DFT results

The reaction [C2H6N]* + WCl5 → Cl* + [C2H6N]WCl4* at a full inhibitor layer of bis(dimethylamino)dimethylsilane (bound by SiMe2(NMe2)2 → SiC4H12N* + C2H6N*; 1.1 per nm²) on bare TiN(100) (1.78 nm² cell, gas at 10 Pa) was studied in transition-state theory on rev-vdW-DF2//r2SCAN+rVV10 (remark: not checked against measurements; from a constrained structure, not a true saddle; in the adsorbed product the ligand only bridges to the surface; its electronic state is in doubt; no saddle was found; other bonds change too; with estimated vibrations), where its log10 of the net turnover frequency in s⁻¹ at 250 °C, neglecting competing reactions equals 4.1, its log10 of the net turnover frequency in s⁻¹ at 400 °C, neglecting competing reactions equals 4.0 and its log10 of the net turnover frequency in s⁻¹ at 550 °C, neglecting competing reactions equals 4.0.

The reaction O-H* + Hf(MeCp)2Me(OMe) → O-Hf(MeCp)2(OMe)* + CH4 (Hf(MeCp)2Me(OMe) = methoxo(methyl)bis(methylcyclopentadienyl)hafnium) at a full inhibitor layer of ethanol (bound by EtOH + OH* → C2H5O* + H2O; 5.9 per nm²) on amorphous HfO2 with 6.7 OH/nm² (1.19 nm² periodic slab, gas held at 10 Pa) was studied in transition-state theory on HSE06-D3(BJ)//r2SCAN+rVV10 (remark: not checked against measurements; a higher saddle may lie on the way; a surface atom is drawn up, over an unknown barrier; an unconfirmed saddle; one patch of a glass that a learned potential made; with estimated vibrations), where its log10 of the net turnover frequency in s⁻¹ at 150 °C, neglecting competing reactions equals -36.1, its log10 of the net turnover frequency in s⁻¹ at 250 °C, neglecting competing reactions equals -30.2 and its log10 of the net turnover frequency in s⁻¹ at 350 °C, neglecting competing reactions equals -26.1.

Within transition-state theory on optB88-vdW//r2SCAN+rVV10, the reaction [C4H9S]* + MoO2Cl2 → Cl* + [C4H9S]MoO2Cl at a full inhibitor layer of butanethiol (bound by BuSH → C4H9S* + ½ H2; 5.7 per nm²) on Ru(0001), with a quarter layer of O in hcp hollows (2×2) (1.76 nm² cell, gas at 10 Pa) (remark: not checked against measurements; from a constrained structure, not a true saddle; the top may be a constrained point on the way into the layer; with estimated vibrations) is found to have a log10 of the net turnover frequency in s⁻¹ at 250 °C, neglecting competing reactions of -19.4, a log10 of the net turnover frequency in s⁻¹ at 400 °C, neglecting competing reactions of -15.0 and a log10 of the net turnover frequency in s⁻¹ at 550 °C, neglecting competing reactions of -12.2.

The reaction Si-H* + Ru(dmbd)(CO)3 → Si-Ru(CO)3(dmbd·H)* (Ru(dmbd)(CO)3 = tricarbonyl(2,3-dimethylbutadiene)ruthenium) on Si(110), with one H on each top Si atom (1.25 nm² cell, gas at 10 Pa) was studied in transition-state theory on ωB97M-V//r2SCAN+rVV10 (remark: r2SCAN+rVV10 missed its lab check on sticking probabilities; the product can fall back, so it assumes a further step that takes 1 s; with estimated vibrations), where its log10 of the net turnover frequency in s⁻¹ at 150 °C, neglecting competing reactions equals -17.2, its log10 of the net turnover frequency in s⁻¹ at 250 °C, neglecting competing reactions equals -16.5, its log10 of the net turnover frequency in s⁻¹ at 350 °C, neglecting competing reactions equals -16.0 and its log10 of the net turnover frequency in s⁻¹ at 450 °C, neglecting competing reactions equals -15.7.

The reaction Ru(EtCp)2 → C14H17Ru* + H* (by C-H scission, with the H going to the surface's N; Ru(EtCp)2 = bis(ethylcyclopentadienyl)ruthenium) on bare tetragonal W2N(001) in the β-Mo2N structure (1.46 nm² periodic slab, gas held at 10 Pa) was studied in transition-state theory on rev-vdW-DF2//r2SCAN+rVV10 (remark: this method missed its lab check on sticking probabilities; crowded by its periodic images; its electronic state is in doubt; the adsorbed molecule has a nearly broken bond; the product can fall back, so it assumes a further step that takes 1 s; the slab has a lower form; with estimated vibrations), where its log10 of the net turnover frequency in s⁻¹ at 150 °C, neglecting competing reactions equals -12.7, its log10 of the net turnover frequency in s⁻¹ at 250 °C, neglecting competing reactions equals -10.2, its log10 of the net turnover frequency in s⁻¹ at 350 °C, neglecting competing reactions equals -8.5 and its log10 of the net turnover frequency in s⁻¹ at 450 °C, neglecting competing reactions equals -7.3.

The reaction Hf(OtBu)4 → Hf(OtBu)3* + OtBu* (Hf(OtBu)4 = tetrakis(tert-butoxo)hafnium) at a full inhibitor layer of butanethiol (bound by BuSH → C4H9S* + ½ H2; 6.1 per nm²) on clean W(110) (1.48 nm² periodic slab, gas held at 10 Pa) was studied in transition-state theory on rev-vdW-DF2//r2SCAN+rVV10 (remark: not checked against measurements; a surface atom is drawn up, over an unknown barrier; from a constrained structure, not a true saddle; the final products' energy is unknown; with estimated vibrations), where its log10 of the net turnover frequency in s⁻¹ at 150 °C, neglecting competing reactions equals -123.4, its log10 of the net turnover frequency in s⁻¹ at 250 °C, neglecting competing reactions equals -101.2 and its log10 of the net turnover frequency in s⁻¹ at 350 °C, neglecting competing reactions equals -86.1.

The reaction [C6H6N]* + Ta(NtBu)(NMe2)3 → NMe2* + [C6H6N]Ta(NtBu)(NMe2)2 (Ta(NtBu)(NMe2)3 = (tert-butylimido)tris(dimethylamido)tantalum) at a full inhibitor layer of aniline (bound by aniline → C6H6N* + ½ H2; 5.4 per nm²) on clean Cu(111) (1.48 nm² periodic slab, gas held at 10 Pa) was studied in transition-state theory on r2SCAN+rVV10 (remark: not checked against measurements; a surface atom is drawn up, over an unknown barrier; an inhibitor lifts off the surface, over an unknown barrier; from a constrained structure, not a true saddle; the products lie above the transition state; with estimated vibrations), where its log10 of the net turnover frequency in s⁻¹ at 150 °C, neglecting competing reactions equals -24.1, its log10 of the net turnover frequency in s⁻¹ at 250 °C, neglecting competing reactions equals -19.1 and its log10 of the net turnover frequency in s⁻¹ at 350 °C, neglecting competing reactions equals -16.1.

Within transition-state theory on optB88-vdW//r2SCAN+rVV10, the reaction O-[C3H9Si]* + MoO2Cl2 → O-MoOCl2(O[C3H9Si])* at a full inhibitor layer of (dimethylamino)trimethylsilane (bound by SiMe3(NMe2) + H* → SiC3H9* + C2H7N; 3.3 per nm²), less one molecule per cell, on Si0.5Ge0.5(100) terminated with OH on the Si atom and H on the Ge atom of every dimer, on alternate sides of the row (1.22 nm² periodic slab, gas held at 10 Pa) (remark: not checked against measurements; one random arrangement of the alloy; the product can fall back, so it assumes a further step that takes 1 s; with estimated vibrations) is found to have a log10 of the net turnover frequency in s⁻¹ at 250 °C, neglecting competing reactions of -10.7, a log10 of the net turnover frequency in s⁻¹ at 400 °C, neglecting competing reactions of -11.5 and a log10 of the net turnover frequency in s⁻¹ at 550 °C, neglecting competing reactions of -12.1.

The reaction [C4H9S]* + MoO2Cl2 → Cl* + [C4H9S]MoO2Cl* at a full inhibitor layer of butanethiol (bound by BuSH + OH* → C4H9S* + H2O; 3.0 per nm²) on hydroxylated monoclinic ZrO2(-111), with 4.5 bridging OH per nm² (1.33 nm² cell, gas at 10 Pa) was studied in transition-state theory on r2SCAN+rVV10 (remark: not checked against measurements; from a constrained structure, not a true saddle; in the adsorbed product the ligand only bridges to the surface; no saddle was found; the product can fall back, so it assumes a further step that takes 1 s; with estimated vibrations), where its log10 of the net turnover frequency in s⁻¹ at 250 °C, neglecting competing reactions equals 1.9, its log10 of the net turnover frequency in s⁻¹ at 400 °C, neglecting competing reactions equals 1.4 and its log10 of the net turnover frequency in s⁻¹ at 550 °C, neglecting competing reactions equals -0.7.

The reaction Ru(dmbd)(CO)3 → C9H9O3Ru* + H* (by C-H scission; Ru(dmbd)(CO)3 = tricarbonyl(2,3-dimethylbutadiene)ruthenium) on pristine W-terminated WC(0001) surface (0.88 nm² periodic slab, gas held at 10 Pa) was studied in transition-state theory on r2SCAN+rVV10 (remark: this method missed its lab check on sticking probabilities; a lower path may exist; crowded by its periodic images; with estimated vibrations), where its log10 of the net turnover frequency in s⁻¹ at 150 °C, neglecting competing reactions equals 4.1, its log10 of the net turnover frequency in s⁻¹ at 250 °C, neglecting competing reactions equals 4.1, its log10 of the net turnover frequency in s⁻¹ at 350 °C, neglecting competing reactions equals 4.1 and its log10 of the net turnover frequency in s⁻¹ at 450 °C, neglecting competing reactions equals 4.1.

The reaction [C6H6N]* + Hf(NMe2)4 → NMe2* + [C6H6N]Hf(NMe2)3 (Hf(NMe2)4 = tetrakis(dimethylamido)hafnium) at a full inhibitor layer of aniline (bound by aniline → C6H6N* + ½ H2; 3.9 per nm²) on molybdenum (110) surface with an ordered (2×1) oxygen adlayer in three-fold hollows at half-monolayer coverage (1.82 nm² periodic slab, gas held at 10 Pa) was studied in transition-state theory on r2SCAN+rVV10 (remark: not checked against measurements; from a constrained structure, not a true saddle; the final products' energy is unknown; with estimated vibrations), where its log10 of the net turnover frequency in s⁻¹ at 150 °C, neglecting competing reactions equals -44.1, its log10 of the net turnover frequency in s⁻¹ at 250 °C, neglecting competing reactions equals -37.1 and its log10 of the net turnover frequency in s⁻¹ at 350 °C, neglecting competing reactions equals -32.3.

Within transition-state theory on r2SCAN+rVV10, the reaction C4H12NSi* + H2O → C4H13NOSi + H* at a full inhibitor layer of bis(dimethylamino)dimethylsilane (bound by SiMe2(NMe2)2 + H* → SiC4H12N* + C2H7N; 2.0 per nm²) on amorphous MoO3 with 4.1 OH/nm² (model of the native oxide on Mo) (1.46 nm² periodic slab, gas held at 10 Pa) (remark: this method missed its lab check on layers' densities and losses; from a constrained structure, not a true saddle; one patch of a glass that a learned potential made; with estimated vibrations) is found to have a log10 of the net turnover frequency in s⁻¹ at 150 °C, neglecting competing reactions of -3.2, a log10 of the net turnover frequency in s⁻¹ at 250 °C, neglecting competing reactions of -1.3, a log10 of the net turnover frequency in s⁻¹ at 350 °C, neglecting competing reactions of 0.0 and a log10 of the net turnover frequency in s⁻¹ at 450 °C, neglecting competing reactions of 0.9.

Within transition-state theory on rev-vdW-DF2//r2SCAN+rVV10, the reaction O-H* + Ru(acac)2(CO)2 → O-Ru(acac)(CO)2* + Hacac (Ru(acac)2(CO)2 = bis(acetylacetonato)dicarbonylruthenium) at a full inhibitor layer of acetic acid (bound by AcOH + OH* → C2H3O2* + H2O; 0.7 per nm²) on methylated amorphous SiO2 with 2.8 Si-CH3/nm² and 1.4 OH/nm² (model of SiOCH) (1.45 nm² periodic slab, gas held at 10 Pa) (remark: not checked against measurements; crowded by its periodic images; from a constrained structure, not a true saddle; one patch of a glass that a learned potential made; the slab may have a lower form; the top may be a constrained point on the way into the layer; with estimated vibrations) is found to have a log10 of the net turnover frequency in s⁻¹ at 150 °C, neglecting competing reactions of -17.3, a log10 of the net turnover frequency in s⁻¹ at 250 °C, neglecting competing reactions of -14.6 and a log10 of the net turnover frequency in s⁻¹ at 350 °C, neglecting competing reactions of -12.8.

The reaction [C4H9S]* + MoCl5 → Cl* + [C4H9S]MoCl4 at a full inhibitor layer of butanethiol (bound by BuSH + OH* → C4H9S* + H2O; 5.7 per nm²) on wurtzite-type CoO(0001) surface with a bridging OH coverage of 5.7 nm⁻² (model of the native oxide of Co) (1.40 nm² periodic slab, gas held at 10 Pa) was studied in transition-state theory on rev-vdW-DF2//r2SCAN+rVV10 (remark: not checked against measurements; from a constrained structure, not a true saddle; in the adsorbed product the ligand only bridges to the surface; its electronic state is in doubt; other bonds change too; the separated products may be too high; the top may be a constrained point on the way into the layer; this method nearly closes the oxide's gap; with estimated vibrations), where its log10 of the net turnover frequency in s⁻¹ at 250 °C, neglecting competing reactions equals -19.8, its log10 of the net turnover frequency in s⁻¹ at 400 °C, neglecting competing reactions equals -15.5 and its log10 of the net turnover frequency in s⁻¹ at 550 °C, neglecting competing reactions equals -12.8.

The reaction Mo(NtBu)2(NMe2)* + H2 → MoH(NtBu)(NHtBu)(NMe2)* on amorphous WO3 with 4.1 OH per nm² (a model of tungsten's native oxide), carrying the product of O-H* + Mo(NtBu)2(NMe2)2 → O-Mo(NtBu)2(NMe2)* + HNMe2 (1.46 nm² periodic slab, gas held at 10 Pa) was studied in transition-state theory on r2SCAN+rVV10 (remark: not checked against measurements; one patch of a glass that a learned potential made; the precursor's own reaction is doubtful; the product can fall back, so it assumes a further step that takes 1 s; with estimated vibrations), where its log10 of the net turnover frequency in s⁻¹ at 150 °C, neglecting competing reactions equals -16.0, its log10 of the net turnover frequency in s⁻¹ at 250 °C, neglecting competing reactions equals -12.4, its log10 of the net turnover frequency in s⁻¹ at 350 °C, neglecting competing reactions equals -10.6 and its log10 of the net turnover frequency in s⁻¹ at 450 °C, neglecting competing reactions equals -10.7.

The reaction Ru(EtCp)* + H2 → RuH* + EtCpH on amorphous Si3N4 with 4.3 NH2 and 4.3 NH per nm², carrying the product of N-H* + Ru(EtCp)(NC4H4) → N-Ru(EtCp)* + pyrrole (1.16 nm² periodic slab, gas held at 10 Pa) was studied in transition-state theory on r2SCAN+rVV10 (remark: not checked against measurements; a lower path may exist; its edge-sharing tetrahedra may be unusually reactive; one patch of a glass that a learned potential made; the precursor's own reaction is doubtful; the product can fall back, so it assumes a further step that takes 1 s; the saddle covers only part of the step; the slab has a lower form; with estimated vibrations), where its log10 of the net turnover frequency in s⁻¹ at 150 °C, neglecting competing reactions equals -18.3, its log10 of the net turnover frequency in s⁻¹ at 250 °C, neglecting competing reactions equals -17.0, its log10 of the net turnover frequency in s⁻¹ at 350 °C, neglecting competing reactions equals -16.0 and its log10 of the net turnover frequency in s⁻¹ at 450 °C, neglecting competing reactions equals -13.3.